Computed values

DFT-HSE06 run on AlCLi in Pnma finished: volume = 10 A^3/atom
DFT-r2SCAN run on RbAlO2 in Fd-3m finished: ρ = 3.71 g/cc, E_compound − E_competing phases = 21 meV atom⁻¹, energy of cohesion = 5.27 eV/atom
Boltzmann equation in PET-MAD, on a structure that the potential relaxed and DFT didn't run on Au₂KP₂Sb in C2/c, temperature: 300 finished: coherence (tunnelling) conductivity normalised to total κL at room temperature (BTE, MLIP force constants) = 11 %, relative weight of the four-phonon channel in the scattering of phonons that carry heat, from MLIP-based Boltzmann transport at room temperature = 20 %, phonon mean free path at 50% cumulative lattice thermal conductivity at room temperature (BTE, machine-learning potential) = 7.4 nm
DFT-HSE06 run on AlBeNaP₂ in P2/m finished: ΔHf = -0.6 eV/atom
DFT-r2SCAN run on Ca2BC2N2(CN) in R3m finished: calculated direct band gap = 1.32 eV
DFT-PBE run on Ca3Mn3SnGe2 in P4/nmm finished: volume = 22 A^3/atom
PBE0 run on AsCrO₄ in I4₁md finished: largest local moment = 2.37 Bohr magnetons, magnetisation μ0M = 0.00 T, E(lowest non-FM order) − E(FM) = -12 meV per magnetic atom
DFT-r2SCAN run on CaLaMn₂Si₂ in P4mm finished: ΔHf = -0.5 eV/atom
DFT-r2SCAN run on Bi₂HfRb₂ in Ibam finished: ΔHf = -0.5 eV/atom
r2SCAN+rVV10 run on AsNiTe in P2₁3 finished: total magnetic moment per atom = 0.0 μB/atom
DFT-HSE06 run on Cu₃KNa₂P₂ in R3̄m finished: calculated direct band gap = 1.35 eV
DFT-r2SCAN run on NaLuSi2O6 in C2/c finished: electronic part of the relative permittivity at the r²SCAN level = 2.82